crystal	symmetry	system	theory	result
PbS2O5	P21/c	-	DFT-PBEsol	mean S-site bond distance (CN = 3) 1.584 angstrom
cubic Cs2KNiF6	Fm-3m	-	PBE+U	mean atomic volume 18.9 Å^3/atom
orthorhombic WMoS4	Pmma	pressure: 2 GPa	r²SCAN+rVV10	hole effective mass m_h* harmonically averaged over directions 0.646 mₑ
MoReS2Se2	P-6m2	+2.4% biaxial strain in the (0001) plane	optB88-vdW	electronic density of states near the Fermi level (within about 0.2 eV) 0.545 states/eV per atom